Calculated properties

As measured, CuSbS2 (Pnma) has a smallest direct gap of 1.6 eV (300 K, optical absorption). G₀W₀@r²SCAN predicts that chalcostibite CuSbS2 (structure from r2SCAN with the rVV10 vdW correction) has a theoretical direct band gap of 1.62 eV. r²SCAN predicts that Li2CrTiSe4 [P2/m] has an average atomic basin volume of lithium from Bader analysis of 3.8 Å3, an average atomic basin volume of chromium from Bader analysis of 10.9 Å3, an average atomic basin volume of titanium from Bader analysis of 10.4 Å3 and an average atomic basin volume of selenium from Bader analysis of 30.6 Å3. r²SCAN gives tetragonal Pd5PtAg4 [P4/mmm, #123] a principal EFG component Vzz at the Pt site of 0.49 ×10²¹ V/m² and an EFG asymmetry parameter η at the Pt site of 0.00. r²SCAN+U gives monoclinic PbCo(PO4)2 [C2/m, #12] a hole effective mass at 12 degrees from the direction perpendicular to the bc plane of 18 m_e and an effective hole mass parallel to b of 38 m_e. r²SCAN+rVV10 gives a PdS2/CdI2 van der Waals heterostructure an interface dipole (ID) of 0.093 eV. r²SCAN with HSE06 band edges predicts that the Gd_Li defect in monoclinic LiBeN [P21/c, #14] (remark: further charges may be stable; 4f levels left out) has a transition level ε(2+/+) measured from the VBM of 2.76 eV, a transition level ε(2+/+) measured down from the CBM of 1.14 eV, a transition level ε(+/0) measured from the VBM of 3.36 eV and a transition level ε(+/0) measured down from the CBM of 0.54 eV. r²SCAN+rVV10 predicts that Cs4U3S10 [Cmcm] has an occupied S 3p band centre relative to the VBM of -1.84 eV. r²SCAN predicts that Ba2BiF8 [Imm2] has a nearest-neighbour bond length d(Bi–F) of 2.13 Å and a nearest-neighbour bond length d(Ba–F) of 2.66 Å. r²SCAN+rVV10 predicts that rhombohedral CdInSbSe [R3m, #160] has a root-mean-square displacement of Cd along one axis at 0 K of 0.048 Å, a root-mean-square displacement of In along one axis at 0 K of 0.045 Å, a root-mean-square displacement of Sb along one axis at 0 K of 0.042 Å and a root-mean-square displacement of Se along one axis at 0 K of 0.046 Å. r²SCAN + spin-orbit coupling gives tetragonal Ti2TaPt9 [P4/mmm, #123] a magnetocrystalline anisotropy coefficient of -0.26 MJ/m³ and a magnetic anisotropy ΔE of -0.15 meV per magnetic atom. HSE06 + spin-orbit coupling gives holes in hexagonal MoTe2 [P-6m2, #187] a highest power factor normalised by the relaxation time at 300 K of 8.1 ×10¹⁰ W/(m K² s), a highest power factor normalised by the relaxation time at 600 K of 18 ×10¹⁰ W/(m K² s) and a highest power factor normalised by the relaxation time at 900 K of 32 ×10¹⁰ W/(m K² s). r²SCAN+U predicts that orthorhombic CaNi2(O2)(PO4)2 [Fddd, #70] has a distance between nearest oxygen atoms of 1.26 Å, a nearest-neighbour bond length d(P–O) of 1.54 Å, a nearest-neighbour bond length d(Ni–O) of 1.97 Å and a nearest-neighbour bond length d(Ca–O) of 2.47 Å. r²SCAN + spin-orbit coupling predicts that rhombohedral CaZr2Ni9 [R-3m, #166] has a magnetocrystalline anisotropy coefficient of 0.0071 MJ/m³ and a magnetic anisotropy ΔE of 0.0009 meV per magnetic atom. r²SCAN gives monoclinic Li3Mn2Cl8 [C2/m, #12] a spin stiffness D of 84 meV Å² and an exchange stiffness A of 1.1 pJ/m. r²SCAN+U predicts that cubic LaMn3Ga4O12 [Im-3, #204] (temp. 300 K) has a median mean free path Λ of thermal energy carriers of 110 nm, a v_median of heat-carrying phonons of 3.8 km s⁻¹ and a median τph (heat carriers) of 25 ps. DD-RSH-CAM gives the Sb_Sn defect in orthorhombic MgSn2O3 [Pnma, #62] (Wyckoff site 4c, atomic coordinates 0.36, 0.25, 0.83) (remark: further charges may be stable) a transition level ε(+/-) measured from the VBM of 1.56 eV, a transition level ε(+/-) measured down from the CBM of 0.33 eV, a transition level ε(-/3-) measured from the VBM of 1.67 eV and a transition level ε(-/3-) measured down from the CBM of 0.21 eV. HSE06 + spin-orbit coupling gives monoclinic C6H4Cu2N4S2 [P21/c, #14] an intrinsic carrier conc. (T = 900 K) of 1.9e+15 cm^-3. HSE06 + spin-orbit coupling predicts that holes in orthorhombic Ba2TeSe3 [Immm, #71] has a Seebeck coefficient at 300 K and a carrier concentration of 1e+18 cm⁻³ of 0 μV K⁻¹, a Seebeck coefficient at 300 K and a carrier concentration of 1e+19 cm⁻³ of 0 μV K⁻¹, a Seebeck coefficient at 300 K and a carrier concentration of 1e+20 cm⁻³ of -1 μV K⁻¹ and a Seebeck coefficient at 300 K and a carrier concentration of 1e+21 cm⁻³ of -18 μV K⁻¹. r²SCAN gives triclinic MnZrV2O6 [P1, #1] a Curie point temperature of 163 K, a mean-field ordering temperature of 231 K, a Weiss temperature of -130 K, a bandwidth of spin-wave excitations of 103 meV, a spin stiffness D of 616 meV Å² and an exchange stiffness A of 2.2 pJ/m. r²SCAN predicts that monoclinic SrHgTi2O6 [C2/c, #15] has a Hg quadrupolar coupling magnitude of 490 MHz and a highest-frequency Hg NQR line of 246 MHz. r²SCAN+U shifted to the HSE06 gap predicts that SmVO3 [P21/c] has an index of refraction for b-polarized light (589 nm) of 2.20, a refractive index along the c axis at 589 nm of 2.21 and a na(589 nm) of 2.45. r²SCAN predicts that Pt2ZnGa [P4/mmm] has a principal EFG component Vzz at the Pt site of 14.8 ×10²¹ V/m² and an EFG asymmetry parameter η at the Pt site of 0.50. r²SCAN gives orthorhombic Nb3RuPt2 [Pmma, #51] a principal EFG component Vzz at the Pt site of 6.36 ×10²¹ V/m² and an EFG asymmetry parameter η at the Pt site of 0.92. r²SCAN predicts that orthorhombic Pt6AuZn5 [Immm, #71] has a principal EFG component Vzz at the Au site of -8.05 ×10²¹ V/m², an EFG asymmetry parameter η at the Au site of 0.12, an Au quadrupolar coupling magnitude of 107 MHz and a highest-frequency Au NQR line of 53.4 MHz. r²SCAN shifted to the HSE06 gap predicts that orthorhombic CaCuO2 [Cmcm, #63] has a reciprocal dispersive power of 12. r²SCAN+rVV10 shifted to the HSE06 gap predicts that triclinic RbTiSe3 [P-1, #2] has a direct optical absorption coefficient α at λ = 589 nm of 11 per μm. r²SCAN gives Ba5Ru2O10 [C2221] a Weiss temperature of -186 K. HSE06 + spin-orbit coupling gives holes in tetragonal Ba2Sr2As2O [I4/mmm, #139] a Seebeck coefficient at 300 K and a carrier concentration of 1e+21 cm⁻³ of 34 μV K⁻¹. r²SCAN with HSE06 band edges predicts that the La_Ba defect in monoclinic BaAlNbO5 [C2/c, #15] (under the most favorable growth conditions for the defect) (remark: further charges may be stable) has a formation energy E_f of the defect with charge +1 for a Fermi level at the top of the valence band of -3.77 eV and a formation energy E_f of the defect with charge 0 for a Fermi level at the top of the valence band of 0.20 eV. r²SCAN gives monoclinic KZr2F8 [C2/m, #12] a spin stiffness D of 212 meV Å² and an exchange stiffness A of 0.62 pJ/m. r²SCAN predicts that CuV2O6 [C2/c] (at 300 K) has a frequency below which phonons contribute 90% of κL of 689 cm^-1. r²SCAN gives orthorhombic CaZrO3 [Pnma, #62] an e⁻ polaron eff. mass of 1.8 m_e.